We ran DD-r²SCAN on substitutional Cr on the Hf site (Cr_Hf) in baddeleyite-type HfO2 (μ_tot(q = 0) = 2 μB, μ_tot(q = -1) = 3 μB) and found that its ΔQ (0/-1) is 2.17 amu^½ Å and its largest atom displacement on changing charge state, 0/-1 is 0.13 Å.